Simulation summary

Crystal  Functional  Remark  298 K reaction enthalpy [kJ mol⁻¹]  ΔG of reaction at 100 °C and 1 bar [kJ mol⁻¹]  ΔG of reaction at 200 °C and 1 bar [kJ mol⁻¹]  ΔG of reaction at 300 °C and 1 bar [kJ mol⁻¹]  ΔG of reaction at 400 °C and 1 bar [kJ mol⁻¹]
NbF₅ + Si₂Cl₆ → Nb(SiCl₃)F₄ + SiCl₃F (silylation, gas phase)  ωB97M-V//ωB97X-D3(BJ)  not checked against measurements  12.3  6.1  4.1  2.1  0.1